At the DFT-HSE06 level, MgCdSnSe<sub>2</sub>S in Cm, No. 8 shows a calculated density of 5.422 g/cm3, a mean nearest-neighbour (NN) spacing of 2.771 Å, a length of lattice vector a of 20.93 Å, a b-axis lattice constant of 3.992 Å, a unit-cell parameter c of 6.917 Å and a conventional unit cell angle β of 109.2 °.

According to DFT-r2SCAN, Ta<sub>3</sub>Cr in P4/mmm, No. 123 has a calculated density of 15.01 g/cm3, a mean nearest-neighbour (NN) spacing of 2.775 Å, a length of lattice vector a of 4.519 Å, a unit-cell parameter c of 3.223 Å and a ⟨d<sub>NN</sub>⟩ (Cr site, 8-fold coordination) of 2.775 Å.